Calculations on B2 ScAl (-2.4% (001) biaxial strain) with PET-OMAD-S (machine-learned potential) yield a lowest q = 0 optical phonon frequency ν_opt (minus sign if imaginary) of 294.1 1/cm. Calculations on NbPdGe in P4/nmm with PET-MAD-S 1.6 (machine-learned potential) yield a lowest q = 0 optical phonon frequency ν_opt (minus sign if imaginary) of 88.33 1/cm. Calculations on Ge3Si in C2/m (+3% uniaxial strain along [001], other dimensions held) with GFN1-xTB (tight binding) yield a lowest q = 0 optical phonon frequency ν_opt (minus sign if imaginary) of 56.81 1/cm. Calculations on VO2 (vanadium(IV) oxide) in P42/mnm (cell parameters taken from SnO2) with SevenNet-0 (machine-learned potential) yield a lowest q = 0 optical phonon frequency ν_opt (minus sign if imaginary) of -337.2 1/cm.